Relaxed structures from a DFT study of N on O's site near the interface of SiO2 on the polar faces of GaN

They can include metastable forms and reference structures, such as a clean host or a free molecule. Learned potentials proposed many of the starting structures, and made any amorphous part.

A periodic cell (Ga79H6N76O72Si33, charge +4, net moment 1 μB), relaxed in HSE06:
266
Lattice="11.4786 0 0 -0.4415 11.4701 0 0.483 -0.349 25.1699" pbc="T T T"
N 8.429 7.126 0.45
N 2.298 8.872 0.432
N 4.553 11.115 0.591
N 9.401 4.176 0.724
N 6.253 4.857 0.731
N 3.221 5.754 0.674
N 0.13 6.489 0.701
N 5.407 7.999 0.661
N 7.672 10.312 0.71
N 1.866 0.483 0.808
N 10.276 1.166 0.84
N 0.998 3.471 0.83
N 10.682 9.552 0.769
N 7.185 1.929 0.929
N 4.097 2.718 0.948
Ga 10.253 7.724 1.234
Ga 4.046 9.349 1.239
Ga 1.877 7.081 1.277
Ga 7.209 8.504 1.277
Ga 0.998 10.11 1.301
Ga 6.73 0.109 1.395
Ga 3.672 0.893 1.376
Ga 2.75 3.998 1.421
Ga 11.15 4.755 1.39
Ga 8.015 5.387 1.365
Ga 4.979 6.175 1.387
Ga 9.418 10.863 1.432
Ga 0.528 1.703 1.475
Ga 8.973 2.41 1.458
Ga 5.855 3.162 1.552
N 1.897 7.048 3.239
N 10.242 7.766 3.211
N 7.194 8.523 3.22
N 4.089 9.312 3.204
N 6.744 0.106 3.327
N 3.666 0.886 3.327
N 2.761 3.98 3.348
N 11.146 4.727 3.323
N 8.053 5.477 3.287
N 4.985 6.246 3.301
N 1.008 10.071 3.252
N 0.564 1.675 3.389
N 8.951 2.431 3.387
N 5.856 3.186 3.444
N 9.396 10.835 3.353
Ga 0.116 6.526 3.909
Ga 8.508 7.26 3.935
Ga 5.418 8.045 3.909
Ga 2.336 8.819 3.923
Ga 10.726 9.538 3.921
Ga 1.891 0.376 3.959
Ga 10.281 1.151 4.015
Ga 7.188 1.892 4.011
Ga 4.068 2.679 4.009
Ga 0.996 3.466 3.993
Ga 9.387 4.224 3.987
Ga 6.303 4.984 4.006
Ga 3.206 5.767 3.952
Ga 7.631 10.301 3.955
Ga 4.534 11.077 3.962
N 1.891 0.38 5.905
N 7.177 1.909 5.937
N 0.999 3.457 5.921
N 9.38 4.236 5.921
N 6.306 4.995 5.934
N 3.228 5.76 5.891
N 0.128 6.52 5.872
N 8.509 7.271 5.885
N 5.431 8.045 5.874
N 2.35 8.827 5.878
N 10.742 9.552 5.872
N 7.637 10.314 5.9
N 4.545 11.088 5.913
N 10.286 1.152 5.954
N 4.076 2.691 5.95
Ga 3.647 0.889 6.547
Ga 8.943 2.441 6.538
Ga 11.156 4.728 6.535
Ga 1.906 7.039 6.497
Ga 10.273 7.789 6.529
Ga 9.414 10.812 6.535
Ga 6.761 0.121 6.556
Ga 0.591 1.668 6.56
Ga 5.86 3.205 6.556
Ga 2.749 3.989 6.553
Ga 8.061 5.503 6.588
Ga 4.987 6.268 6.561
Ga 7.195 8.542 6.556
Ga 4.115 9.308 6.553
Ga 1.009 10.079 6.553
N 1.934 7.047 8.433
N 6.778 0.132 8.509
N 3.647 0.9 8.501
N 0.612 1.669 8.52
N 8.931 2.448 8.464
N 5.854 3.218 8.504
N 2.726 4.006 8.501
N 11.157 4.713 8.485
N 8.048 5.501 8.549
N 5.001 6.265 8.528
N 10.275 7.791 8.486
N 7.215 8.55 8.518
N 4.137 9.314 8.532
N 1.018 10.091 8.533
N 9.441 10.807 8.483
Ga 10.275 1.167 9.01
Ga 0.166 6.518 9
Ga 7.177 1.937 9.127
Ga 4.062 2.723 9.05
Ga 9.386 4.212 9.127
Ga 3.224 5.771 9.138
Ga 2.341 8.808 9.109
Ga 4.561 11.136 9.098
Ga 1.909 0.392 9.208
Ga 0.986 3.452 9.183
Ga 6.286 4.975 9.217
Ga 8.524 7.273 9.186
Ga 5.478 8.027 9.166
Ga 10.751 9.542 9.186
Ga 7.683 10.336 9.153
N 10.248 1.185 10.888
N 0.238 6.523 10.886
N 4.004 2.759 10.951
N 7.137 1.949 11.083
N 9.382 4.201 11.07
N 3.251 5.78 11.097
N 2.389 8.834 11.082
N 7.755 10.365 11.104
N 4.555 11.162 11.084
N 6.244 4.95 11.248
N 8.53 7.255 11.169
N 5.506 8.059 11.189
N 10.799 9.489 11.238
N 1.937 0.404 11.279
N 0.926 3.426 11.255
Ga 4.161 9.357 11.42
Ga 11.117 4.838 11.623
Ga 6.816 0.152 11.7
Ga 3.751 1.034 11.697
Ga 0.439 1.562 11.719
Ga 8.937 2.41 11.661
Ga 5.741 3.113 11.71
Ga 1.913 7.033 11.707
Ga 10.353 7.61 11.659
Ga 9.547 10.911 11.657
Ga 2.742 3.999 11.758
Ga 8.05 5.439 11.774
Ga 4.968 6.288 11.858
Ga 7.298 8.614 11.854
Ga 1.088 10.049 11.889
O 10.685 6.034 13.094
O 11.003 0.357 13.178
O 4.845 2.049 13.222
O 8.949 1.974 13.423
O 6.196 11.249 13.435
O 8.227 5.257 13.567
O 4.796 6.477 13.735
O 7.409 8.885 13.653
O 1.43 9.729 13.677
H 2.886 4.894 13.982
H 2.267 7.477 13.983
Si 9.832 0.908 14.233
Si 9.64 5.547 14.257
Si 7.109 10.308 14.363
O 8.536 11.067 14.672
Si 4.962 2.331 14.828
O 2.778 7.793 14.807
O 5.994 3.593 14.949
O 2.882 5.217 14.94
O 10.218 4.229 14.977
Si 2.281 9.507 14.981
O 3.654 10.32 14.981
Si 3.985 6.587 15.071
O 9.611 6.772 15.312
O 3.496 2.775 15.427
O 10.521 1.631 15.505
O 5.38 1.059 15.707
O 6.186 10.168 15.707
O 0.97 3.339 15.787
Si 10.836 3.14 15.981
Si 2.455 3.848 15.97
O 7.293 5.859 16.047
Si 4.802 10.938 15.986
Si 6.742 4.316 16.202
O 1.553 9.506 16.377
O 4.609 6.731 16.533
Si 8.499 6.918 16.456
O 7.877 3.325 16.742
O 8.198 8.495 16.695
O 10.523 9.803 16.881
O 5.57 4.463 17.327
O 2.61 4.584 17.342
O 10.311 3.335 17.509
Si 9.036 9.623 17.516
O 4.281 10.669 17.486
Si 0.484 9.543 17.587
O 8.149 10.963 17.695
Si 5.246 5.938 17.906
O 9.084 6.428 17.884
Si 8.783 3.209 18.092
O 0.569 8.128 18.381
O 0.905 10.757 18.575
O 6.58 6.458 18.686
O 8.526 1.821 18.841
Si 2.738 4.948 18.915
Si 8.019 0.304 18.991
O 4.063 5.885 18.991
O 9.405 9.201 19.046
Si 4.466 11.194 19.009
O 6.432 0.209 19.138
O 8.306 4.359 19.142
Si 8.109 5.967 19.088
O 3.98 1.037 19.227
O 1.455 5.795 19.374
O 2.932 3.552 19.648
Si 0.98 7.306 19.719
O 4.08 9.964 20.018
Si 1.218 -0.154 20.097
O 1.644 1.398 20.25
Si 3.135 2.049 20.169
O 2.243 8.045 20.402
Si 9.439 10.124 20.385
O 8.175 11.115 20.351
O 8.559 6.62 20.492
O 10.738 11.06 20.563
O 11.181 7.174 20.723
Si 2.92 9.387 20.998
O 1.769 10.513 21.084
Si 9.704 7.412 21.32
O 3.968 2.25 21.542
O 9.386 8.981 21.513
O 5.288 0.066 22.325
O 3.37 9.018 22.547
Si 4.767 1.533 22.722
O 9.588 6.898 22.882
O 4.933 4.571 23.439
O 7.559 8.992 23.434
O 6 2.282 23.493
O 11.052 4.695 23.544
O 2.344 5.089 23.497
O 1.177 7.686 23.475
N 6.229 9.025 23.476
O 9.755 2.298 23.595
O 6.971 6.501 23.6
O 1.058 1.177 23.69
O 8.466 4.62 23.735
O 9.746 10.665 23.687
O 4.296 6.986 23.75
Si 2.317 8.747 23.797
O 1.638 10.227 23.849
Ga 5.509 10.846 23.828
O 7.663 0.046 23.887
O 3.632 1.125 23.872
Ga 0.814 5.957 23.924
Si 8.554 6.314 23.938
Ga 10.802 0.887 24.046
Ga 6.508 3.97 24.022
Si 9.901 3.782 24.116
Si 3.771 5.435 24.058
Si 5.776 7.449 24.114
Si 2.28 0.311 24.222
Si 8.272 10.376 24.168
H 11.134 9.292 24.921
H 1.49 3.078 24.978
H 7.646 1.525 25.076
H 4.632 2.355 25.103

A periodic cell (Ga79H6N76O72Si33, charge +6, net moment 1 μB), relaxed in HSE06:
266
Lattice="11.4786 0 0 -0.4415 11.4701 0 0.483 -0.349 25.1699" pbc="T T T"
N 8.459 7.113 0.432
N 2.319 8.851 0.409
N 5.433 7.98 0.643
N 4.577 11.097 0.58
N 9.424 4.16 0.712
N 6.278 4.843 0.719
N 3.246 5.74 0.66
N 0.154 6.472 0.691
N 7.696 10.297 0.701
N 1.887 0.463 0.807
N 10.299 1.15 0.829
N 1.022 3.456 0.824
N 10.705 9.535 0.757
N 7.206 1.913 0.92
N 4.119 2.706 0.945
Ga 10.275 7.707 1.209
Ga 4.067 9.329 1.21
Ga 8.04 5.374 1.34
Ga 1.902 7.065 1.253
Ga 7.235 8.488 1.251
Ga 1.022 10.088 1.276
Ga 6.755 0.092 1.374
Ga 3.696 0.878 1.352
Ga 8.995 2.394 1.435
Ga 2.773 3.988 1.404
Ga 11.171 4.739 1.372
Ga 5.003 6.16 1.365
Ga 9.442 10.848 1.412
Ga 0.548 1.687 1.457
Ga 5.879 3.149 1.536
N 1.916 7.031 3.232
N 10.261 7.75 3.2
N 7.214 8.507 3.203
N 4.107 9.295 3.189
N 1.028 10.052 3.24
N 6.765 0.09 3.314
N 3.686 0.872 3.316
N 2.779 3.966 3.345
N 11.165 4.712 3.317
N 8.072 5.464 3.27
N 5.002 6.23 3.29
N 9.416 10.819 3.339
N 0.582 1.661 3.38
N 8.97 2.416 3.373
N 5.876 3.171 3.436
Ga 1.91 0.36 3.922
Ga 3.224 5.754 3.931
Ga 0.135 6.513 3.881
Ga 8.525 7.245 3.908
Ga 5.439 8.031 3.875
Ga 2.356 8.803 3.897
Ga 10.744 9.523 3.892
Ga 7.651 10.284 3.926
Ga 4.555 11.06 3.928
Ga 10.296 1.134 3.986
Ga 7.208 1.875 3.983
Ga 4.088 2.663 3.983
Ga 1.013 3.451 3.97
Ga 9.401 4.208 3.958
Ga 6.324 4.97 3.977
N 1.906 0.365 5.883
N 10.299 1.135 5.938
N 7.195 1.894 5.921
N 4.093 2.675 5.946
N 1.012 3.441 5.918
N 9.389 4.222 5.905
N 6.325 4.982 5.917
N 3.241 5.746 5.898
N 0.142 6.507 5.87
N 8.521 7.255 5.873
N 5.45 8.03 5.855
N 2.365 8.809 5.876
N 10.754 9.538 5.857
N 7.652 10.297 5.884
N 4.564 11.072 5.893
Ga 6.78 0.106 6.522
Ga 3.662 0.864 6.505
Ga 0.601 1.642 6.517
Ga 8.96 2.426 6.509
Ga 5.885 3.192 6.517
Ga 2.765 3.966 6.514
Ga 11.159 4.714 6.491
Ga 5.014 6.257 6.518
Ga 1.913 7.026 6.471
Ga 10.279 7.779 6.496
Ga 7.211 8.529 6.528
Ga 4.139 9.294 6.511
Ga 1.017 10.069 6.51
Ga 9.425 10.797 6.505
Ga 8.076 5.49 6.564
N 8.951 2.435 8.447
N 6.794 0.12 8.489
N 3.657 0.87 8.476
N 0.619 1.642 8.501
N 5.877 3.211 8.481
N 2.736 3.979 8.519
N 11.151 4.7 8.465
N 8.056 5.491 8.545
N 5.023 6.254 8.511
N 1.935 7.034 8.459
N 10.275 7.782 8.473
N 7.222 8.538 8.506
N 4.16 9.3 8.511
N 1.021 10.087 8.511
N 9.449 10.791 8.468
Ga 10.28 1.145 8.99
Ga 4.105 2.674 8.976
Ga 3.266 5.757 9.035
Ga 0.133 6.498 8.951
Ga 2.366 8.837 9.025
Ga 7.199 1.922 9.089
Ga 0.953 3.424 9.087
Ga 9.381 4.196 9.111
Ga 5.494 8.015 9.146
Ga 7.692 10.322 9.13
Ga 4.584 11.12 9.062
Ga 1.92 0.379 9.179
Ga 6.301 4.963 9.2
Ga 8.524 7.267 9.169
Ga 10.756 9.533 9.154
N 10.266 1.169 10.875
N 4.037 2.72 10.902
N 0.206 6.498 10.876
N 7.155 1.945 11.045
N 2.408 8.824 11.043
N 9.385 4.193 11.064
N 3.248 5.743 11.126
N 7.759 10.35 11.093
N 4.568 11.145 11.059
N 8.527 7.255 11.169
N 5.5 8.031 11.187
N 10.811 9.472 11.224
N 1.957 0.379 11.296
N 0.922 3.407 11.296
Ga 2.716 3.945 11.34
N 6.229 4.953 11.264
Ga 1.922 7.042 11.288
Ga 4.186 9.35 11.406
Ga 8.948 2.393 11.641
Ga 9.546 10.894 11.644
Ga 6.834 0.153 11.67
Ga 3.775 1.002 11.681
Ga 0.441 1.513 11.732
Ga 5.778 3.104 11.692
Ga 11.097 4.815 11.653
Ga 10.336 7.62 11.652
Ga 8.053 5.437 11.765
Ga 4.975 6.293 11.899
Ga 7.292 8.615 11.863
Ga 1.088 10.021 11.878
O 10.744 6.009 13.13
O 10.995 0.303 13.174
O 4.892 2.112 13.165
O 6.614 -0.136 13.411
O 8.973 1.967 13.401
O 8.241 5.32 13.554
O 1.5 9.445 13.604
O 4.52 6.583 13.744
O 7.286 8.918 13.658
Si 9.821 0.884 14.227
Si 9.644 5.557 14.277
Si 7.032 10.36 14.357
O 8.486 11.07 14.665
Si 4.973 2.46 14.758
O 6.058 3.659 14.916
O 3.527 10.572 14.894
O 10.167 4.217 14.998
Si 2.235 9.64 14.98
O 3.492 3.07 15.139
O 2.568 5.505 15.193
H 1.716 5.967 15.179
Si 3.95 6.641 15.196
O 9.639 6.78 15.335
O 10.545 1.61 15.475
O 2.973 8.035 15.48
O 5.271 1.214 15.711
O 0.939 3.392 15.746
O 6.058 10.269 15.671
Si 10.812 3.118 15.979
Si 2.416 3.881 15.97
Si 4.7 11.086 15.954
O 7.355 5.802 16.078
Si 6.812 4.263 16.23
O 1.415 9.783 16.314
Si 8.521 6.896 16.492
H 2.912 8.119 16.451
O 4.702 6.563 16.59
O 7.938 3.24 16.725
O 8.141 8.458 16.705
O 10.41 9.85 16.844
O 2.715 4.276 17.444
O 5.664 4.333 17.386
O 4.157 10.773 17.437
O 10.344 3.27 17.521
Si 8.946 9.619 17.519
Si 0.372 9.668 17.564
O 8.006 10.916 17.692
O 9.12 6.422 17.915
Si 5.303 5.785 17.988
Si 8.813 3.135 18.104
O 0.604 8.213 18.263
O 0.751 10.852 18.588
O 6.614 6.363 18.743
O 8.537 1.757 18.857
Si 4.796 -0.183 18.98
Si 7.922 0.276 18.998
Si 2.71 4.885 18.954
O 4.078 5.76 19.02
O 9.389 9.218 19.032
O 6.328 0.286 19.1
O 8.358 4.304 19.132
O 1.437 5.847 19.15
Si 8.16 5.909 19.116
O 3.867 1.127 19.204
Si 0.979 7.341 19.601
O 2.751 3.597 19.869
O 3.971 10.046 19.967
Si 1.103 -0.148 20.149
Si 3.053 2.065 20.256
O 2.274 8.014 20.285
O 8.039 11.033 20.347
O 1.591 1.37 20.387
Si 9.36 10.116 20.393
O 8.604 6.556 20.516
O 11.197 7.211 20.624
O 10.611 11.11 20.598
Si 2.859 9.373 20.948
O 1.622 10.402 21.059
Si 9.741 7.396 21.305
O 9.367 8.951 21.497
O 3.981 2.228 21.566
O 5.31 0.048 22.319
O 3.341 8.987 22.478
Si 4.795 1.512 22.733
O 9.654 6.88 22.87
O 4.97 4.57 23.424
O 7.587 8.979 23.425
O 6.024 2.266 23.502
O 11.089 4.662 23.533
O 2.373 5.08 23.481
O 1.178 7.669 23.458
N 6.258 9.01 23.462
O 9.771 2.275 23.589
O 7.012 6.494 23.577
O 1.087 1.165 23.69
O 8.498 4.609 23.72
O 4.321 6.982 23.731
O 9.776 10.644 23.679
Si 2.326 8.726 23.762
O 1.667 10.212 23.841
Ga 5.541 10.828 23.815
O 7.692 0.033 23.882
O 3.665 1.098 23.887
Ga 0.837 5.935 23.909
Si 8.595 6.304 23.912
Ga 10.827 0.87 24.026
Ga 6.542 3.959 24.004
Si 3.8 5.426 24.036
Si 9.927 3.761 24.101
Si 5.808 7.432 24.091
Si 2.305 0.294 24.22
Si 8.3 10.361 24.157
H 11.154 9.275 24.909
H 1.513 3.063 24.971
H 7.664 1.512 25.066
H 4.66 2.349 25.1
